DFT results

GGA-PBEsol gives Ag₇Ga₅ (space group C2/m) a net magnetic moment μ of 0.00 μ_B/atom.